Computed values

According to BEEF-vdW, Ba<sub>3</sub>P<sub>2</sub> (tribarium diphosphide) (P-3m1, #164) has a theoretical band gap of 0.61 eV. According to HISS, VPdNi<sub>2</sub>Ge<sub>2</sub> (P4mm, #99) (at a pressure of 5 GPa) has a theoretical band gap of 0.00 eV. According to MS1, In2Ga3AlSb6 (P3m1) has a theoretical band gap of 0.00 eV. According to r²SCAN0, wurtzite-derived Zn<sub>3</sub>MoN<sub>4</sub> has a theoretical band gap of 4.26 eV. At the HSE06 hybrid DFT level, TiGeO<sub>4</sub> (Cmmm, #65) (ε_[001] = +1.5%, uniaxial) shows a theoretical band gap of 2.83 eV. According to SCAN, HfZr3N (Pm-3m) has a theoretical band gap of 0.00 eV. At the PBE0 level, CsLiS (P4/nmm, #129) shows a theoretical band gap of 4.25 eV. At the HSE06 hybrid DFT level, Sr<sub>2</sub>ScSbO<sub>6</sub> (I4/m, #87) ((110) plane strained biaxially by +1.6%, remaining dimensions unchanged) shows a theoretical band gap of 5.35 eV. Experiment gives Cu2HgGeS4 (Pmn21) a band gap of 1.6 eV (high-temperature orthorhombic). At the HSE06 hybrid DFT level, wurtzite-stannite Cu2HgGeS4 (Pmn21) shows a theoretical band gap of 1.25 eV. At the HSE06 hybrid DFT level, PtFe2Pd (P4/mmm) shows a theoretical band gap of 0.00 eV. According to evGW0@r²SCAN, K4H2ClBr (P2/m) (at 8 GPa) has a theoretical band gap of 7.64 eV. According to r2SCAN meta-GGA, WN (tungsten mononitride) (Pnma, #62) has a theoretical band gap of 0.00 eV. At the r²SCAN+SOC level, Cs<sub>2</sub>SrFeO<sub>6</sub> (Fm-3m, #225) (remark: not the ground state) shows a theoretical band gap of 0.00 eV. At the HSE06 hybrid DFT level, Nb4AsP3 (C2) (+1.5% biaxial strain in the (001) plane) shows a theoretical band gap of 0.00 eV. According to HSE06 hybrid DFT, ordered CdSn<sub>0.5</sub>Si<sub>0.5</sub>P<sub>2</sub> (I-42m, #121) (cell parameters taken from Cd<sub>2</sub>SnSiAs<sub>4</sub>) has a theoretical band gap of 0.42 eV. At the HISS level, La5Te (P4/mmm) (on the lattice of Y5Te) shows a theoretical band gap of 0.00 eV.